First-principles data

PBEsol gives NaLi2Rh3Se6 [R-3] a heat of formation of -0.7 eV per atom.
PET-MAD-S 1.6 (machine-learned potential) gives Al3In2AsP4 [R3m] a heat of formation of -0.5 eV per atom.
rev-vdW-DF2 gives AgAuB2O4 [C2] a heat of formation of -1.5 eV per atom.
RPA@r2SCAN gives GaAlPAs [Pmm2] a heat of formation of -0.6 eV per atom.
HSE06 predicts that ZrTaCoSi2 [I-4m2] (remark: doubtful: it includes the strain energy of another functional's geometry) has a heat of formation of -0.5 eV per atom.
vdW-DF-cx gives Ti2WHf3 [P4/mmm] (remark: doubtful: it includes the strain energy of another functional's geometry) a heat of formation of 0.1 eV per atom.
r2SCAN predicts that Al8Pt2Rh3Ir3 [Fmm2] (Fmm2 order with 43% unlike pairs) has a heat of formation of -1.1 eV per atom.
r2SCAN predicts that InGa4N2As3 [Imm2] has a heat of formation of -0.2 eV per atom.
AM05 gives Ga5Sc4Sr [P4/mmm] (remark: doubtful: it includes the strain energy of another functional's geometry) a heat of formation of -0.6 eV per atom.
MACE-MPA-0 (machine-learned potential) gives Ni12PdSn3 [P4/mmm] a heat of formation of -0.1 eV per atom.
SOGGA predicts that Ta3Ir4Co [P4/mmm] has a heat of formation of -0.4 eV per atom.
SevenNet-0+D3(BJ) (machine-learned potential) predicts that SnGeSSe3 [P3m1] has a heat of formation of -0.3 eV per atom.
PET-OMat-S (machine-learned potential) predicts that RuMo4Ti [C2/m] has a heat of formation of 0.0 eV per atom.
Measurements on As2Te3 (C2/m) find a formation enthalpy of -9 kcal/mol (298 K). r2SCAN+rVV10 gives arsenic(III) telluride (As2Te3) [R-3c] (remark: doubtful: it includes the strain energy of another functional's geometry) a heat of formation of 0.1 eV per atom.
OFR2 gives PbCd4S3Se2 [Imm2] (remark: doubtful: it includes the strain energy of another functional's geometry) a heat of formation of -0.6 eV per atom.
GAM predicts that Zn3Hg4MgTe8 [P3m1] (remark: doubtful: it includes the strain energy of another functional's geometry) has a heat of formation of -0.1 eV per atom.
SOGGA predicts that Ga4NP2As [Cm] has a heat of formation of -0.3 eV per atom.
PBEsol gives Ag3LaSb2 [P-3m1] a heat of formation of -0.4 eV per atom.
r2SCAN predicts that Sn3Te2Se [R32] has a heat of formation of -0.1 eV per atom.
vdW-DF predicts that CsK2Cu3C6 [C2/m] (remark: doubtful: it includes the strain energy of another functional's geometry) has a heat of formation of 0.1 eV per atom.
SCAN+rVV10 gives MnHgF6 [C2/m] a heat of formation of -2.3 eV per atom.
PBEsol predicts that Al8Pt3Pd3 [P2/m] has a heat of formation of -0.7 eV per atom.
PBEsol gives GePb5C2 [Pm] a heat of formation of 0.6 eV per atom.
HSE06 predicts that BiIn4S3 [I4/mmm] (remark: doubtful: it includes the strain energy of another functional's geometry) has a heat of formation of -0.3 eV per atom.
LDA predicts that CuYSe2 [C2/m] (remark: doubtful: it includes the strain energy of another functional's geometry) has a heat of formation of -1.2 eV per atom.
rev-vdW-DF2 predicts that CaSbSe3 [R-3] has a heat of formation of -0.8 eV per atom.
LDA gives CuAuTe [Cmcm] (remark: doubtful: it includes the strain energy of another functional's geometry) a heat of formation of 0.2 eV per atom.
WC gives YAgCuPb [F-43m] a heat of formation of -0.2 eV per atom.
PET-OMat-S (machine-learned potential) gives ordered Ag4Al1.5Ga1.5 [Pm] (Pm order with 67% unlike pairs) a heat of formation of 0.0 eV per atom.
N12 gives HgSnZn2Te4 [C2/m] (remark: doubtful: it includes the strain energy of another functional's geometry) a heat of formation of -0.1 eV per atom.
PBEsol predicts that CsKGe2Bi2 [P3m1] has a heat of formation of -0.2 eV per atom.
r2SCAN predicts that Cu2Sc2GeSiSb2 [P-4m2] has a heat of formation of -0.4 eV per atom.